Computed values

Calculations on a sheet of Bi4S3Te3 with HSE (remark: doubtful) yield an EA of 4.15 eV. With HSE, we obtain for a two-dimensional crystal of NiCl2 an EA of 4.02 eV. With GGA-PBE, we obtain for a sheet of ZrSn3S8 (-0.75% uniaxial strain in its plane, at right angles to a shortest lattice vector) an EA of 5.86 eV. Calculations on a two-dimensional crystal of TiBr2 with PBEsol+SOC yield an EA of 4.14 eV. Calculations on a two-dimensional crystal of InSe (+1.2% biaxial strain in its plane) with rSCAN yield an EA of 4.62 eV. Calculations on a two-dimensional crystal of TiPt2S2Se4 (+1% uniaxial strain along a shortest lattice vector) with r²SCAN (remark: doubtful) yield an EA of 4.98 eV. With HSE, we obtain for a two-dimensional crystal of MoTe2 (+3% biaxial strain in its plane) an EA of 4.06 eV. With HSE06@PBE, we obtain for a sheet of CdSeMoO6 (-1.5% biaxial strain in its plane) an EA of 4.56 eV. With r²SCAN, we obtain for a sheet of InSbTe3 (-1.5% biaxial strain in its plane) an EA of 4.99 eV. With GGA-PBEsol, we obtain for a two-dimensional crystal of In4Se3S (remark: doubtful) an EA of 4.40 eV. With GGA-PBE, we obtain for a two-dimensional crystal of LaYGeI2 (+1.5% biaxial strain in its plane) (remark: doubtful) an EA of 4.46 eV. With revPBE+D3(BJ), we obtain for a two-dimensional crystal of PTeAsSe2 (remark: doubtful) an EA of 4.51 eV. Calculations on a two-dimensional crystal of CdSn5O6 with GGA-PBE (remark: doubtful) yield an EA of 2.60 eV. Calculations on a sheet of GaS (-0.8% uniaxial strain along a shortest lattice vector) with PW91 yield an EA of 4.05 eV. Calculations on a two-dimensional crystal of In6Se5S with GGA-PBEsol (remark: doubtful) yield an EA of 4.41 eV. With r²SCAN, we obtain for a two-dimensional crystal of TiSSe (+3% uniaxial strain in its plane, at right angles to a shortest lattice vector, other dimensions held) an EA of 5.52 eV. Calculations on a two-dimensional crystal of NiTiO2Br2 with RPBE (remark: doubtful) yield an EA of 5.69 eV. With HSE06@PBE, we obtain for a sheet of GaTe (+1.5% uniaxial strain in its plane, at right angles to a shortest lattice vector) an EA of 3.71 eV. With GGA-PBE, we obtain for a two-dimensional crystal of In4Ga2Se5S (remark: doubtful) an EA of 4.20 eV. With GGA-PBEsol, we obtain for a two-dimensional crystal of SnPtSe4 an EA of 4.64 eV. Calculations on a two-dimensional crystal of NbOBrI with HSE yield an EA of 4.11 eV. Calculations on a two-dimensional crystal of PbSnO2 (-0.75% uniaxial strain along a shortest lattice vector) with GGA-PBEsol (remark: doubtful) yield an EA of 3.16 eV. With HSE03, we obtain for a two-dimensional crystal of PbHgSe2 (-1.5% biaxial strain in its plane) (remark: doubtful) an EA of 5.05 eV. With PBE+U, we obtain for a two-dimensional crystal of NiBrI (on the lattice of NiClI) (remark: doubtful) an EA of 3.57 eV. With rVV10, we obtain for a two-dimensional crystal of CrMoO6 (remark: doubtful) an EA of 7.71 eV. With rSCAN, we obtain for a two-dimensional crystal of InCl3 an EA of 4.07 eV. Calculations on a sheet of GeTe with GGA-PBEsol yield an EA of 3.45 eV. With GGA-PBEsol, we obtain for a two-dimensional crystal of ZrS2 (+2% biaxial strain in its plane) an EA of 5.23 eV. With GGA-PBEsol, we obtain for a two-dimensional crystal of MgCdCl4 (+2% uniaxial strain in its plane, at right angles to a shortest lattice vector) an EA of 3.66 eV. With GGA-PBE, we obtain for a sheet of Sb2Te3 (+2% biaxial strain in its plane) an EA of 4.63 eV. Calculations on a sheet of Sn3S2Se4 with r²SCAN (remark: doubtful) yield an EA of 5.24 eV. With rSCAN, we obtain for a two-dimensional crystal of Sn2S3Se (remark: doubtful) an EA of 5.17 eV.